Calculated properties

r2SCANh run on Sr16OsW7O40 in #1 (remark: the magnetic order is undecided) finished: net magnetic moment μ = 0.03 μB/atom
DFT-PBEsol run on B2 HfIr, (211) face finished: workfunction = 3.91 eV
r2SCAN+U+rVV10 run on NaGdTi16Ge14O48 in #146 finished: bulk modulus = 57 GPa
DFT-r2SCAN run on Fe2PtSi in #216 finished: bulk modulus = 212 GPa
DFT-r2SCAN run on Au2In2Sn in #194 finished: shear modulus = 21 GPa, E-modulus = 59 GPa
optB86b-vdW run on TaTeS in #164 (remark: the magnetic order is undecided) finished: net magnetic moment μ = 0.07 μB/atom
r2SCAN+rVV10 run on Tl2GaCl9 in C2221 finished: formation enthalpy = -1.06 eV/atom
DFT-r2SCAN run on Sc3Hf2B4N3 in #166 finished: net magnetic moment μ = 0.00 μB/atom
r2SCAN+U run on Li4MoO5 in C2/c finished: net magnetic moment μ = 0.00 μB/atom
r2SCAN+rVV10 run on MgZnGa2Al2Te2Se6 in Cmm2 finished: crystallographic density D_x = 4.65 g/cm³, decomposition energy ΔE_d (compound minus competing phases) = 36 meV per atom, E_coh = 3.58 eV/atom
HSE06+D3 run on SnS in #62, neutral vacant sulfur site (VS), S-rich finished: energy of formation = 2.58 eV
DFT-r2SCAN run on ordered Cu3PSe2.5S1.5 in #6 finished: theoretical E_g = 0.72 eV
DFT-r2SCAN run on ordered Cs2Ba0.5Ca0.5H4 in #129 finished: bulk modulus = 14 GPa
DFT-r2SCAN run on Sn7Nb4O24 in #10, (100) face (remark: may be polar) finished: specific surface energy = 1.34 J/m²
DFT-r2SCAN run on PdAu6Cd in #139 finished: theoretical E_g = 0.00 eV
r2SCAN+U run on La12CuNi5O24 in #2 finished: shear modulus = 69 GPa, E-modulus = 177 GPa
r2SCAN+rVV10 run on Tl4Ag3AuTi2Te8 in #16 finished: net magnetic moment μ = 0.00 μB/atom
DFT-r2SCAN run on Na5Y4Si4O17 in #82 finished: formation enthalpy = -3.07 eV/atom
DFT-r2SCAN run on Sc4Ti9C11 in #12 finished: theoretical E_g = 0.00 eV
r2SCAN+rVV10 run on LiAg2VS4 in I-4, (100) surface (remark: perhaps lowered by a distortion) finished: specific surface energy = 0.48 J/m²
DFT-r2SCAN run on ordered Mg0.5Hg0.5SnP2 in #82 finished: high-frequency dielectric constant ε_∞ (r2SCAN) = 10.48
DFT (LDA) run on La4Os in #141, (112) face finished: workfunction = 2.78 eV
DFT-r2SCAN run on Ba4Ru3O10 in #64 finished: formation enthalpy = -2.16 eV/atom
DFT-r2SCAN run on TiTaRu2IrGeSi in Cc finished: bulk modulus = 230 GPa